Calculated properties

## monoclinic zirconium(IV) oxide, oxygen-site carbon complexed with zirconium-site scandium (C_O–Sc_Zr), charge 0, spin 1/2, on the O site with 3 Zr at a mean 2.09 Å, about C1 symmetry, nucleus: Zr with 6 O at 2.11 to 2.29 Å and 1 C at 2.22 Å, 2.22 Å from the atom with the most spin
r²SCAN on HSE06 geometries results
remark: this charge is never the stable one; the isotropic part is numerically unsure by about 3 MHz; the isotropic part lacks core polarization; in a test radical the isotropic part was over 25% off the all-electron value
isotropic ⁹¹Zr hyperfine coupling a: -20.0 MHz